DFT results

compound; symmetry; system; method; remark; result
monoclinic ZnNi₂GeO₅; C2, monoclinic; -; r²SCAN+U; -; enthalpy of formation -1.58 eV per atom
triclinic Au₂OsO₆; P1̄, triclinic; nonmagnetic calculation; r2SCAN meta-GGA; -; enthalpy of formation -0.51 eV per atom
hexagonal Th₂Mn₃Co; P6₃/mmc, hexagonal; -; r2SCAN meta-GGA; -; "G 45 GPa; Young's modulus of elasticity 112 GPa"
rhombohedral MnPdF₄; R3̄, rhombohedral; -; r²SCAN+U+rVV10; -; "maximum local moment m_max 4.26 μ_B; μ_0M_s 0.00 T; energetic preference for ferromagnetism over the lowest-lying alternative ordering -59 meV per magnetic atom"
Ti4MoAl; P3m1; -; DFT (PBEsol); -; cell volume per atom 15.8 Å³/atom
CrTiN2; R-3m; -; r2SCAN meta-GGA; -; magnetic moment 0.51 μ_B/atom
tetragonal LiCa₂NiN₂; P4₂/mnm, tetragonal; double counting: following, bands: r2scan, kelvin: 600; r²SCAN+DMFT at 600 K, paramagnetic; -; "paramagnetic DMFT band gap 1.2 eV; largest long-lived local moment along one axis in paramagnetic DMFT 0.82 μ_B; maximum DMFT instantaneous local moment √⟨m_z²⟩ 1.08 μ_B"
Cu2HgSn2O4; C2/m; -; r²SCAN+rVV10; -; magnetic moment 0.00 μ_B/atom
monoclinic As₂TeSeS(102̄) surface; P2₁/m, monoclinic; -; r²SCAN+rVV10; perhaps lowered by a distortion; surface energy per unit area 0.18 J m⁻²
monoclinic Ba₂Ca₃O₅; C2/m, monoclinic; -; r2SCAN meta-GGA; -; calculated energy gap 3.36 eV
monoclinic Ni₃SnO₅; C2/c, monoclinic; -; r²SCAN+U+rVV10; -; cell volume per atom 10.6 Å³/atom
hexagonal TaSi₂N₄; P6₃/mmc, hexagonal; -; r2SCAN meta-GGA; -; "maximum local moment m_max 0.28 μ_B; μ_0M_s 0.00 T; energetic preference for ferromagnetism over the lowest-lying alternative ordering -46 meV per magnetic atom"